{"compound": "(010)-oriented AgSbSe surface", "space_group": "Pnma", "system": "10.7 Å slab", "method": "MS-B86bl", "remark": "doubtful: it includes the strain energy of another functional's geometry", "surface energy σ [J/m2]": 0.25}
{"compound": "(010)-oriented ordered In0.5Al0.5P0.5As0.5 surface", "space_group": "Cm", "system": "10.2 Å slab", "method": "HSE06", "surface energy σ [J/m2]": 0.71}
{"compound": "(11-20)-oriented Zr6AlO surface", "space_group": "R-3", "system": "4.2 Å slab", "method": "HISS", "remark": "doubtful: it includes the strain energy of another functional's geometry", "surface energy σ [J/m2]": 2.10}
{"compound": "(010)-oriented ordered Mg0.2Zn0.8Se0.8Te0.2 surface", "space_group": "Imm2", "system": "6.1 Å slab", "method": "HSE06", "surface energy σ [J/m2]": 0.39}
{"compound": "(11-20)-oriented MoRhCo2 surface", "space_group": "P3m1", "system": "5.3 Å slab", "method": "r²SCAN+rVV10", "remark": "doubtful: it includes the strain energy of another functional's geometry", "surface energy σ [J/m2]": 2.70}
{"compound": "TaPt2Ni", "space_group": "Pmmn", "system": "(100) surface, 8.8 Å film", "method": "r²SCAN", "surface energy σ [J/m2]": 2.21}
{"compound": "(001)-oriented Ni3Ge4 surface", "space_group": "C2/m", "system": "9.3 Å slab", "method": "PET-OMat-S (machine-learned potential)", "surface energy σ [J/m2]": 1.09}
{"compound": "(010)-oriented VMo4 surface", "space_group": "C2/m", "system": "6.6 Å slab", "method": "rev-vdW-DF2", "remark": "doubtful: it includes the strain energy of another functional's geometry", "surface energy σ [J/m2]": 3.31}
{"compound": "(100)-oriented Ga4GeSb2Te surface", "space_group": "I-42m", "system": "9.0 Å slab", "method": "HISS", "remark": "doubtful: it includes the strain energy of another functional's geometry", "surface energy σ [J/m2]": 0.89}
{"compound": "(001)-oriented Sc2SbSe surface", "space_group": "Pnma", "system": "20.2 Å slab", "method": "PET-OMat-S (machine-learned potential)", "surface energy σ [J/m2]": 1.01}
{"compound": "Y2Se3", "space_group": "R-3c", "system": "(10-11) surface, 11.7 Å film", "method": "HSE06", "surface energy σ [J/m2]": 0.82}
{"compound": "BaMgPdAl", "space_group": "R3m", "system": "(11-20) surface, 11.2 Å film", "method": "HSE12s", "remark": "doubtful: it includes the strain energy of another functional's geometry", "surface energy σ [J/m2]": 0.69}
{"compound": "(010)-oriented MoNiP surface", "space_group": "Pnma", "system": "10.9 Å slab", "method": "PBEsol", "surface energy σ [J/m2]": 2.32}
{"compound": "(0001)-oriented Fe3Ni surface", "space_group": "R-3m", "system": "4.0 Å slab", "method": "HSE06", "remark": "doubtful: it includes the strain energy of another functional's geometry", "surface energy σ [J/m2]": 2.20}
{"compound": "(100)-oriented Fe2B surface", "space_group": "I4/mcm", "system": "7.5 Å slab", "method": "HSE06", "remark": "doubtful: it includes the strain energy of another functional's geometry", "surface energy σ [J/m2]": 3.12}
{"compound": "Nb8Au", "space_group": "I4/mmm", "system": "(110) surface, 13.7 Å film", "method": "r²SCAN+SOC", "remark": "doubtful: it includes the strain energy of another functional's geometry", "surface energy σ [J/m2]": 2.65}
{"compound": "RhPd4", "space_group": "R-3m", "system": "(10-11) surface, 9.4 Å film", "method": "r²SCAN+rVV10", "surface energy σ [J/m2]": 2.24}
{"compound": "CaCu4P2", "space_group": "P42/mnm", "system": "(001) surface, 5.6 Å film", "method": "BLYP", "remark": "doubtful: it includes the strain energy of another functional's geometry", "surface energy σ [J/m2]": 0.88}
{"compound": "(111)-oriented β-Mg2Si surface", "system": "11.0 Å slab", "method": "r²SCAN+rVV10", "surface energy σ [J/m2]": 0.78}
{"compound": "ScGaAl", "space_group": "Pnma", "system": "(100) surface, 9.9 Å film", "method": "BEEF-vdW", "remark": "doubtful: it includes the strain energy of another functional's geometry", "surface energy σ [J/m2]": 1.57}
{"compound": "cotunnite (PbCl2)", "space_group": "Pnma", "system": "(110) surface, 7.2 Å film", "method": "LDA", "remark": "doubtful: it includes the strain energy of another functional's geometry", "surface energy σ [J/m2]": 0.35}
{"compound": "(110)-oriented La2AsTe surface", "space_group": "P4/mmm", "system": "9.4 Å slab", "method": "r²SCAN", "surface energy σ [J/m2]": 0.49}
{"compound": "(100)-oriented ZnIn2SnSb4 surface", "space_group": "I-42m", "system": "12.8 Å slab", "method": "PBEsol", "surface energy σ [J/m2]": 0.68}
{"compound": "(110)-oriented chalcopyrite CuBSe2 surface", "system": "7.4 Å slab", "method": "HISS", "remark": "doubtful: it includes the strain energy of another functional's geometry", "surface energy σ [J/m2]": 0.31}